Experimentally, unstrained CuGaSe2 (chalcopyrite, I-42d) has a highest zone-centre phonon of 273 cm⁻¹ (single crystal, E mode, Raman). According to r²SCAN, chalcopyrite CuGaSe2 in I-42d (+0.75% biaxial strain in the (110) plane) (remark: without LO-TO splitting) has a highest zone-center phonon frequency of 242 cm⁻¹.

According to LDA, ZrGa2 in P6/mmm (+4.5% shear strain between [0001] and [11-20]) (remark: without LO-TO splitting) has a highest zone-center phonon frequency of 311 cm⁻¹.

At the r²SCAN level, In4N3P in Pm (remark: without LO-TO splitting) shows a highest zone-center phonon frequency of 545 cm⁻¹.

According to PBEsol, Ga3AlAs2Sb2 in Pmm2 (remark: without LO-TO splitting) has a highest zone-center phonon frequency of 345 cm⁻¹.

At the r2SCAN+D3(BJ) level, HgB2C8N8 in P-3m1 (remark: without LO-TO splitting) shows a highest zone-center phonon frequency of 2338 cm⁻¹.

At the r²SCAN level, MgCdSeS in I4_1md (remark: without LO-TO splitting) shows a highest zone-center phonon frequency of 267 cm⁻¹.

At the r²SCAN level, ordered Mg0.125Cd0.875O in P3m1 (remark: without LO-TO splitting) shows a highest zone-center phonon frequency of 513 cm⁻¹.

At the r²SCAN level, δ-AuSn in P6_3/mmc (+1.2% biaxial strain in the (0001) plane) (remark: without LO-TO splitting) shows a highest zone-center phonon frequency of 162 cm⁻¹.

According to LDA, CdZn3STe3 in R3m (remark: without LO-TO splitting) has a highest zone-center phonon frequency of 267 cm⁻¹.

At the LDA level, BaSr2S3 in Immm (remark: without LO-TO splitting) shows a highest zone-center phonon frequency of 229 cm⁻¹.

At the r2SCAN+D4 level, RbNaMg2As2 in P4mm (on the lattice of KNaMg2As2) (remark: without LO-TO splitting) shows a highest zone-center phonon frequency of 311 cm⁻¹.

At the SevenNet-0+D3(BJ) (machine-learned potential) level, SrCaSn2O6 in Imm2 (remark: without LO-TO splitting) shows a highest zone-center phonon frequency of 733 cm⁻¹.